Simulation summary

* Zr3C2 (zirconium carbide) in No. 166, (11-20) face, 6.6 Å film: GGA-PBEsol surface formation energy 2.76 J m-2
* CsLiI2 in P4/nmm, (001) surface, 10.5 Å film: PBEsol+SOC surface formation energy 0.07 J m-2
* Nb-In compound Nb5In2 in No. 12, (001) face, 14.7 Å film: HISS (remark: doubtful: it includes the strain energy of another functional's geometry) surface formation energy 2.35 J m-2
* Pt-Cu compound Pt2Cu13 in No. 2, (010) face, 10.7 Å film: HSE (remark: doubtful: it includes the strain energy of another functional's geometry) surface formation energy 1.73 J m-2
* Li3AlGa2O6 (lithium aluminum gallium oxide) in No. 8, (010) face, 4.6 Å film: r2SCAN+D3(BJ) surface formation energy 1.18 J m-2
* WCo2Ni in I-4m2, (100) surface, 7.1 Å film: GGA-PBEsol surface formation energy 3.33 J m-2
* rock-salt AsIn, (110) face, 16.0 Å film: DFT-LDA (remark: doubtful: it includes the strain energy of another functional's geometry) surface formation energy 0.74 J m-2; vs observed: AsIn (F-43m): surface energy = 0.43 J/m² (single crystal, (110) face, indentation)
* LaSeO3F in P-1, (100) surface, 9.2 Å film: r²SCAN surface formation energy 0.40 J m-2
* Sr-Ir-In compound SrIr4In6 in No. 121, (001) face, 10.0 Å film: MS0 (remark: doubtful: it includes the strain energy of another functional's geometry) surface formation energy 1.45 J m-2
* NbPtGe in P21/m, (010) surface, 7.8 Å film: GGA-PBEsol surface formation energy 2.07 J m-2
* CGeNbZr in No. 164, (11-20) face, 8.1 Å film: SCAN+rVV10 (remark: doubtful: it includes the strain energy of another functional's geometry) surface formation energy 2.43 J m-2
* Ag3Te (silver telluride) in No. 194, (0001) face, 9.5 Å film: r²SCAN surface formation energy 0.62 J m-2
* Sr-Ga compound Sr2Ga3 in No. 43, (100) face, 10.4 Å film: PET-OMat-S (machine-learned potential) surface formation energy 0.54 J m-2
* Ba2CrFO3 in No. 129, (100) face, 9.8 Å film: r²SCAN surface formation energy 0.92 J m-2
* fcc Ni, (111) face, 12.0 Å film: DFT-LDA (remark: doubtful: it includes the strain energy of another functional's geometry) surface formation energy 2.53 J m-2; vs observed: Ni (Fm-3m): mean surface energy = 1.94 J/m² (at melting point, in vacuum, zero creep)
* Mg4Ag5Zn in P4/mmm, (110) surface, 4.6 Å film: r2SCAN+SOC (remark: doubtful: it includes the strain energy of another functional's geometry) surface formation energy 0.89 J m-2
* Ni-Bi compound NiBi3 in No. 62, (010) face, 10.2 Å film: MACE-MPA-0 (machine-learned potential) surface formation energy 0.44 J m-2
* Ca2MnN3 (calcium manganese nitride) in No. 2, (001) face, 5.8 Å film: PBEsol+SOC surface formation energy 1.06 J m-2
* MgZrRh in Pnma, (100) surface, 11.1 Å film: r²SCAN surface formation energy 1.85 J m-2
* SrCa2N2 in P-3m1, (11-20) surface, 9.8 Å film: GGA-PBEsol surface formation energy 1.07 J m-2
* LaRuIrP2 (lanthanum ruthenium iridium phosphide) in No. 129, (100) face, 6.3 Å film: GGA-PBEsol surface formation energy 1.68 J m-2
* Ta4SiSe8 in F-43m, (001) surface, 10.3 Å film: DFT-LDA (remark: doubtful: it includes the strain energy of another functional's geometry) surface formation energy 0.51 J m-2
* AsCu2NiS4 in No. 121, (100) face, 5.2 Å film: MACE-MPA-0 (machine-learned potential) surface formation energy 0.37 J m-2
* Ta-Rh-In compound Ta2Rh2In in No. 139, (001) face, 8.4 Å film: PET-OMat-S (machine-learned potential) surface formation energy 3.49 J m-2
* Sc-Pt-In compound ScPt2In in No. 123, (110) face, 21.9 Å film: HSE (remark: doubtful: it includes the strain energy of another functional's geometry) surface formation energy 0.98 J m-2
* CaLa2P in R-3m, (11-20) surface, 8.0 Å film: HISS+SOC (remark: doubtful: it includes the strain energy of another functional's geometry) surface formation energy 0.80 J m-2
* LaAg3Sb2 (lanthanum silver antimonide) in No. 164, (10-10) face, 8.0 Å film: mBEEF (remark: doubtful: it includes the strain energy of another functional's geometry) surface formation energy 0.72 J m-2
* Nb-Ru-Al compound Nb3Ru4Al in No. 123, (110) face, 10.8 Å film: GGA-PBEsol surface formation energy 2.35 J m-2
* Ti-Co-Zn compound Ti2CoZn in No. 123, (110) face, 6.3 Å film: PET-OMat-S (machine-learned potential) surface formation energy 1.63 J m-2
* Y3C in Immm, (010) surface, 5.0 Å film: HSE12s (remark: doubtful: it includes the strain energy of another functional's geometry) surface formation energy 0.83 J m-2
* Pt-Pd-Al compound Pt8PdAl2 in No. 12, (001) face, 17.8 Å film: r2SCAN+SOC (remark: doubtful: it includes the strain energy of another functional's geometry) surface formation energy 1.94 J m-2
* TaMoSi in P-62m, (10-10) surface, 6.0 Å film: r²SCAN surface formation energy 2.90 J m-2